Ti3Ir2CuGa2Al [Amm2]; HSE06; calculated VBM–CBM gap 0.00 eV
WAuSe4 [P2/m]; HSE06; calculated VBM–CBM gap 0.00 eV